r²SCAN+rVV10 with HSE06 band edges gives germanium-site antimony in Cu2CdGeTe2Se2 [No. 5] (under the most favorable growth conditions for the defect) a defect formation energy at mid-gap of 1.00 eV.
r²SCAN with HSE06 band edges gives a scandium self-interstitial in ScInO3 [No. 148] (remark: further charges may be stable) a number of unpaired spins in charge state +3 of 0.00 and a number of unpaired spins in charge state +2 of 1.
HSE06 hybrid DFT predicts that zinc-site lithium adjacent to a vacancy on the indium sublattice in IGZO (InGaZnO4) [No. 10] (ordered mixed crystal) (remark: the host may rearrange around Li_Zn–v_In(-1); Li_Zn–v_In can rearrange into a lower defect) has a magnetic moment (q = -1) of 1 μB.
r²SCAN with HSE06 band edges predicts that a vacancy on the hafnium sublattice in MgHf2O5 [No. 63] (under the most favorable growth conditions for the defect) has a formation energy at the VBM for charge state +4 of 4.96 eV, a formation energy at the VBM for charge state +2 of 4.78 eV, a formation energy at the VBM for charge state +1 of 5.66 eV, a formation energy at the VBM for charge state 0 of 6.94 eV, a formation energy at the VBM for charge state -1 of 8.48 eV and a formation energy at the VBM for charge state -3 of 13.15 eV.
HSE06 hybrid DFT gives the (001) surface of K2Pd3S4 [Fddd] (ending in K over 2 S, from the bulk band edges) an IP of 4.52 eV.
r²SCAN with HSE06 band edges predicts that Mg vacancy in MgSO4 [Pnma] has a number of unpaired spins in charge state -1 of 1 and a number of unpaired spins in charge state -2 of 0.00.
r2SCAN meta-GGA gives a (101) slab of MgNiIr [No. 74] (outermost layer Mg, subsurface NiIr2) an E_vac − E_F of 3.13 eV.
r²SCAN with HSE06 band edges predicts that N on S's site in kesterite Cu2ZnGeS4 [I-4] has a (0/1-) CTL above the VBM of 0.10 eV and a (0/1-) CTL below the CBM of 1.81 eV.
HSE06 hybrid DFT predicts that LiReO2F4 [P-421m] has a calculated E_g (monolayer) of 5.03 eV.
r²SCAN with HSE06 band edges predicts that gallium-site iron in β-gallium(III) selenide (4a position with (x, y, z) = (0.03, 0.25, 0.5)) has a number of unpaired spins in charge state 0 of 5 and a number of unpaired spins in charge state -1 of 4.
r2SCAN meta-GGA gives Al and Ba on each other's sites in BaAlF5 [P212121] (charge: 0) (remark: ends as another defect, in which an exchanged atom lies far from the site that it was given) a formation energy of a close antisite pair of 4.45 eV.
DD-RSH-CAM predicts that a vacancy on the tellurium sublattice in Zn3BeTe4 [No. 215] (remark: further charges may be stable) has a (2+/0) CTL above the VBM of 1.02 eV, a (2+/0) CTL below the CBM of 2.13 eV, a (0/2-) CTL above the VBM of 1.92 eV and a (0/2-) CTL below the CBM of 1.24 eV.
r²SCAN+rVV10 with HSE06 band edges gives a phosphorus self-interstitial in ordered In0.875Ga0.125P [No. 216] a number of unpaired spins in charge state +1 of 0.00, a number of unpaired spins in charge state 0 of 1 and a number of unpaired spins in charge state -1 of 0.00.
r²SCAN+rVV10 with HSE06 band edges predicts that the hydrogen interstitial in AsP5 [No. 8] has a (1+/1-) CTL above the VBM of 0.42 eV and a (1+/1-) CTL below the CBM of 0.36 eV.
r2SCAN meta-GGA gives a (110) slab of ZrRu3C [No. 221] (outermost layer a half-occupied layer of Ru, subsurface ZrRuC) an E_vac − E_F of 4.32 eV.
HSE06 hybrid DFT gives As migration by the interstitial mechanism in Si (diamond-cubic, charge +1) (remark: In r2SCAN a form with the displaced host atom further from the guest, or the host further rearranged, lies up to 0.1 eV below the lowest compact form; In this method r2SCAN's two structures are level within 0.03 eV, so they probably aren't its own minimum and saddle, and its own barrier may be higher) a 3D migration barrier of 0.03 eV.